Simulation summary

Crystal; Symmetry; Case; Theory; Remark; Result
GaSc2N3; Cmcm; Cmcm order with 67% unlike pairs; HSE; doubtful: it includes the strain energy of another functional's geometry; energy relative to the Amm2 ordering -1.389 meV/atom
ScInTe₂; R3̄m; -; GGA-PBEsol; -; "average DOS within approximately ±0.2 eV of the Fermi level 0.229 states/eV per atom; mean magnitude of the group velocity on the Fermi surface 3.138 10⁵ m/s; arithmetic mean of the Voigt and Reuss shear moduli 24.66 GPa; Young's modulus (Voigt–Reuss–Hill average) 60.77 GPa; C11 67.64 GPa; C12 18.04 GPa"